crystal & space group & case & functional & closest vanadium–germanium distance, charge state 0 [Å] & distance of the V atom from the lattice site, charge 0 [Å] & closest vanadium–germanium distance, charge state -1 [Å] & distance of the V atom from the lattice site, charge -1 [Å] \\
\hline
diamond-cubic germanium & Fd-3m, No. 227 & substitutional vanadium & DD-RSH-CAM & 2.51 & 0.33 & 2.46 & 0.15 \\